{"formula": "Pt5Au", "sg": "P4/mmm", "xc": "LDA", "formation enthalpy [eV per atom]": 0.03}
{"formula": "Na1 Sb1 Te2", "sg": "P4mm, no. 99", "xc": "r2SCAN", "formation enthalpy [eV per atom]": -0.51}
{"formula": "AlGeP", "sg": "P3m1", "xc": "LDA", "remark": "doubtful: it includes the strain energy of another functional's geometry", "formation enthalpy [eV per atom]": -0.35}
{"formula": "Ba2Ir2Zn", "sg": "Immm", "xc": "HSE06", "remark": "doubtful: it includes the strain energy of another functional's geometry", "formation enthalpy [eV per atom]": -0.18}
{"formula": "Cd3 Mg1 S4", "sg": "C2/m, no. 12", "xc": "LDA", "remark": "doubtful: it includes the strain energy of another functional's geometry", "formation enthalpy [eV per atom]": -0.83}
{"formula": "P2 Pb1 Si1", "sg": "I-42d, no. 122", "xc": "r2SCAN", "formation enthalpy [eV per atom]": -0.07}
{"formula": "HfIn2Sn", "sg": "I-4m2", "xc": "RPA@r2SCAN", "formation enthalpy [eV per atom]": -0.09}
{"formula": "Cd1 H6 Ir1 Na1", "sg": "F-43m, no. 216", "xc": "PBEsol", "formation enthalpy [eV per atom]": -0.23}
{"formula": "Ag2 Ga1 In1", "sg": "P4/mmm, no. 123", "xc": "SevenNet-l3i5 (machine-learned potential)", "formation enthalpy [eV per atom]": 0.02}
{"formula": "Au2 Nb1", "sg": "I4/mmm, no. 139", "xc": "PET-OMAD-S (machine-learned potential)", "formation enthalpy [eV per atom]": -0.12}
{"formula": "Nb2 Ta1 Ti1", "sg": "F-43m, no. 216", "xc": "PBEsol", "formation enthalpy [eV per atom]": 0.04}
{"formula": "Cu1 Mo1 Ru2", "sg": "P4/mmm, no. 123", "xc": "mBEEF", "formation enthalpy [eV per atom]": 0.12}
{"formula": "Ag1 Cu1 Mo8", "sg": "P-1, no. 2", "xc": "HSE06", "formation enthalpy [eV per atom]": 0.39}
{"formula": "AlVCl6", "sg": "R-3", "xc": "r2SCAN", "formation enthalpy [eV per atom]": -1.59}
{"formula": "Al5NAs4", "sg": "R3m", "xc": "PET-OMAD-S (machine-learned potential)", "formation enthalpy [eV per atom]": -0.39}
{"formula": "Hf2 Pt1 Se4 Te2", "sg": "Cm, no. 8", "xc": "LDA", "remark": "doubtful: it includes the strain energy of another functional's geometry", "formation enthalpy [eV per atom]": -0.81}
{"formula": "Hg1 O3 Sr2", "sg": "I4/mmm, no. 139", "xc": "PBEsol", "formation enthalpy [eV per atom]": -2.01}
{"formula": "Ag4 S5 Se3 Si2 Zn2", "sg": "P1, no. 1", "xc": "PBEsol", "formation enthalpy [eV per atom]": -0.46}
{"formula": "Al8 As1 P7", "sg": "P3m1, no. 156", "xc": "PBEsol", "formation enthalpy [eV per atom]": -0.56}
{"formula": "Al3 Ba1 Cu2", "sg": "P6/mmm, no. 191", "xc": "PBEsol", "formation enthalpy [eV per atom]": -0.24}
{"formula": "Ba3 N2 S2 Sr2", "sg": "Cm, no. 8", "xc": "mBEEF", "remark": "doubtful: it relaxed to a cell whose proportions differ from the given one's by over 8%", "formation enthalpy [eV per atom]": -1.34}
{"formula": "K2Ag2ThS4", "sg": "C2/m", "xc": "rev-vdW-DF2", "remark": "doubtful: it includes the strain energy of another functional's geometry", "formation enthalpy [eV per atom]": -1.29}
{"formula": "Hg6 Se1 Te5", "sg": "P3m1, no. 156", "xc": "r2SCAN", "formation enthalpy [eV per atom]": -0.19}
{"formula": "Ir1 Ti5", "sg": "P4/mmm, no. 123", "xc": "AM05", "formation enthalpy [eV per atom]": -0.31}